Computed values

AgCuS (Cmcm) / MACE-MPA-0 (machine-learned potential) (remark: without LO-TO splitting) / highest Γ-point phonon frequency 309 cm-1
NbRh3 (Pm-3m), +1.5% biaxial strain in the (110) plane / HSE12 (remark: without LO-TO splitting) / highest Γ-point phonon frequency 245 cm-1